Calculated properties

AlTeBr₇ (P2₁3, cubic) | r2SCAN+D4 | calculated lowest direct bandgap 2.77 eV
Mo₃Re₂C (P4₁32, cubic) | r²SCAN | v_F (rms) 1.80 10⁵ m/s
CuAu₂ (I4/mmm, tetragonal) | phonons alone in PBEsol, at 300 K | electron mean free path at 300 K 29.7 nm
xenotime-type ScAsO₄ | G₀W₀@r2SCAN | minimum direct G0W0 band gap (r2SCAN starting point) 6.85 eV | energy of the minimum direct gap above E_g in r²SCAN-based G₀W₀ 0.00 eV
CsTlThCl6 (F-43m) | HSE | calculated lowest direct bandgap 5.52 eV
LaH (P4₂/mmc, tetragonal) | r2SCAN+rVV10 | calculated energy gap 0.0 eV
La3Mo2N6 (I4/mmm) | r²SCAN | enthalpy of formation -1.3 eV/atom
LiInBr₄ (I-4, tetragonal) | r2SCAN+rVV10 | minimum optical phonon frequency at q = 0 46 1/cm | ω_max(Γ) with LO–TO splitting 347 1/cm | mean wavenumber of the polar vibrational modes 85 1/cm
BaAu (Pm-3m, cubic) | r2SCAN, from the optical spectrum | ħω_p (Drude) 5.41 eV
brucite-type Zn(OH)₂ | r2SCAN+D4 | calculated density 4.15 g/cm^3; vs experiment: density 4 g/cm³ (CdI2 type (C6), high-pressure form, powder, synthesised above 120 kbar at 400 C)
Hf2Te4O11Cl2 (P-1) | r2SCAN+rVV10 | enthalpy of formation -2.0 eV/atom
LiSi2As3 (Cc), temperature: 300, grain: 50, mass of: Si, mass: 72.6 | Boltzmann equation in r2SCAN, with Si's mass set to 72.6 | wave-like tunneling fraction of the lattice thermal conductivity at 300 K from the Boltzmann transport equation in r2SCAN with the mass of one element altered 1 % | r2SCAN BTE 4ph share of heat-carrying phonon scattering at T = 300 K with mass substitution on one element 9 % | κ-weighted median phonon MFP at 300 K with mass substitution on one element (Boltzmann transport, r2SCAN meta-GGA) 169.1 nm | κ_l,avg (T = 300 K, grain size 50 nm, BTE/r2SCAN, mass of one species altered) 4.11 W/(m·K)